We ran ωB97M(2) with measured sublimation enthalpies on Mo(CH<sub>2</sub>CHCHCH<sub>2</sub>)<sub>3</sub>(g) + 6 N<sub>2</sub>H<sub>4</sub>(g) → Mo(s) + 12 HCN(g) + 15 H<sub>2</sub>(g) (remark: the same calculation in ωB97M-V missed its lab check) and found that its enthalpy change of the reaction at 298 K is 7.52 eV.

When the gas-phase ion-pair formation e⁻ + MoCl3(OMe) → MoCl3⁻ + OCH3⁺ (rearranged) + e⁻ is calculated with ωB97M-V//ωB97X-D3(BJ) (remark: not checked against measurements), the thermodynamic threshold (T = 0 K) is 7.84 eV.

When the dissociation step *Al(CH3)Cl2 → *AlCl2 + *CH3 on the (0001) facet of Ru is calculated with RPBE//rev-vdW-DF2 (remark: a bond is so stretched that an adsorbate may be little more than its pieces; no saddle, as the path falls straight to the products), the ΔE<sub>max</sub> of the proposed path vs. adsorbed reactant is 0.12 eV.

When the aqueous conversion of [MoO2(H3SiO4)(OH)(H2O)2] (octahedral, singlet, ligand bound by 1 O, protonated at O ×3) to [MoO2(H3SiO4)(OH)(H2O)] (trigonal bipyramidal, singlet, ligand bound by 1 O, protonated at O ×3) (balanced by liquid water; ligand, in any protonation state: silicate) is calculated with ωB97M-V/SMD//B3LYP-D4 with 12 explicit outer waters and a learned potential's vibrations (remark: not checked against measurements; unsure by about 10 kJ/mol), the ΔG⦵ at 25 °C is 25.0 kJ/mol.

When an O vacancy with added SH near the interface of amorphous HfO2 on amorphous In2O3 (0.6 Å into the amorphous In2O3 from interface 1) is calculated with hybrid DFT (HSE06) (remark: one site in one model; a lower structure may be missing; the passivant doesn't stay bonded at the defect; includes a wider rearrangement of the stack; not checked against measurements), the energy gain upon attaching a gas-phase SH radical (E<sub>F</sub> − E<sub>VBM</sub> = 0 in amorphous In<sub>2</sub>O<sub>3</sub>) is 3.89 eV and the binding energy of SH relative to the free radical (Fermi energy at the centre of the band gap of amorphous In<sub>2</sub>O<sub>3</sub>, positive if favourable) is 2.87 eV.

We ran optB88-vdW//rev-vdW-DF2 on CH2N adsorbed on Si-terminated MnP-type RhSi(011) (axes b < a < c) (remark: the same calculation in rev-vdW-DF2 missed its lab check) and found that its formation energy taking CH<sub>4</sub>(g), NH<sub>3</sub>(g) and H<sub>2</sub>(g) as reference states is 1.43 eV.

When the reaction Mo(CO)6 → Mo(CO)5* + CO at a full inhibitor layer of benzotriazole (bound by benzotriazole + OH* → C6H4N3* + H2O; 3.6 per nm²) on a-Al<sub>2</sub>O<sub>3</sub> (7.2 OH/nm²) (slab cell with a surface area of 1.11 nm²) is calculated with r2SCAN+rVV10 (remark: not checked against measurements; from a constrained structure, not a true saddle; one patch of a glass that a learned potential made; the slab has a lower form), the apparent activation energy relative to the separated reactants is 5.12 eV and the activation barrier from the adsorbed state is 5.72 eV.

We ran DFT (LDA) on anion-substituted wurtzite Al<sub>0.75</sub>Sc<sub>0.25</sub>N with 2.08 C and 2.08 O atoms per 100 anion sites (zero pressure, one Al<sub>36</sub>Sc<sub>12</sub>CN<sub>46</sub>O SQS) and found that its c-axis longitudinal acoustic velocity with piezoelectric stiffening is 9.03 km s⁻¹.

When the reaction CNH2* → CNH* + H* on W(110) is calculated with rev-vdW-DF2 (remark: this method missed its lab check), the E<sub>a</sub> from the adsorbed reactant is 1.18 eV.

When L12 Pd3Sn (space group Pm-3m) is calculated with PBEsol + Boltzmann transport with electron-phonon scattering (remark: the same calculation in r2SCAN missed its lab check on Hall coefficients for a constant mean free path), the ordinary Hall coefficient for ω<sub>cτ</sub> ≪ 1 at 295 K (R<sub>H</sub> < 0 for electrons) is 30.1 ×10⁻¹⁰ m³/C and the phonon-limited μ<sub>H</sub>(295 K) is 93 cm²/(V s).

We ran DFT-PBEsol on C1 (CaF2-type) NiSi<sub>2</sub> with Cl substituted on Ni sites at the Σ11 (113)[1-10] symmetric tilt grain boundary (areal solute density 1/0.72 nm⁻²) (remark: not checked against measurements) and found that its ΔW<sub>sep</sub> per solute atom (Rice-Wang), as-cleaved solute site, negative for embrittlement is -2.85 eV.

We ran DFT (r2SCAN) on an O atom (bonded to 1 In, 1 Ga and 1 Zn; 3.52 Å from the defect) at an O vacancy holding two H (charge +2; as one H on metal and a hydroxyl; the missing O was bonded to 3 In and 1 Zn; nearest metals In at 2.1 Å, In at 2.1 Å, In at 2.6 Å, Zn at 2.7 Å and Ga at 3.2 Å) in amorphous InGaZnO4 (cooled at 3 K/ps) (remark: not checked against measurements; a learned potential made the glass; without the cell's charged background, about 0.2 eV higher per unit of positive charge; with the core hole its sign may differ) and found that its initial-state chemical shift of the O 1s binding energy from its mean in the defect-free film is -0.04 eV and its initial-state oxygen 1s core-electron binding energy minus that of the same atom without the defect is 0.33 eV.

When a free pair of neutral palladium and rhenium atoms (lowest-energy electronic solution found, vs. two non-interacting atoms) is calculated with scalar-relativistic ωB97M-V (remark: not checked against measurements), the interatomic potential at 0.4 Å is 7759.3 eV, the interatomic potential at 0.45 Å is 5364.5 eV, the interatomic potential at 0.5 Å is 3794.3 eV, the interatomic potential at 0.6 Å is 2049.2 eV, the interatomic potential at 0.7 Å is 1172.9 eV and the interatomic potential at 0.8 Å is 682.6 eV.

We ran PBE0-D3(BJ) on gaseous MoO2Br2 and found that its d_Mo-O (central atom-ligand bond) is 1.660 Å, its d_Mo-Br (central atom-ligand bond) is 2.392 Å, its IAO partial charge of the central Mo atom is 1.49 e and its Bader charge of the central Mo atom is 2.37 e.

When Ge–Sn bond cleavage in GeH<sub>2</sub>(OH)-SnH<sub>3</sub> (a cluster model of GeSn) by HF in aqueous solution (with 3 extra explicit water molecules and 1 M etchant, via an associative route) is calculated with ωB97M-V/SMD//B3LYP-D4 (remark: this method missed its lab check), the Gibbs free energy change from the separated reactants to the product complex at 25 °C is 10.7 kJ/mol.

When a Ru-on-P substitution (RuP) in molybdenum monophosphide (space group P-6m2, no. 187) (chemical-potential range limited by precipitation of the pure elements or by vacancies forming spontaneously, without other compounds as competing phases) is calculated with optB86b-vdW on r2SCAN geometries (remark: not checked against measurements), the dissolution energy of Ru from bulk Ru (Mo-rich) is 3.09 eV and the dissolution energy of Ru from bulk Ru (P-rich) is 4.46 eV.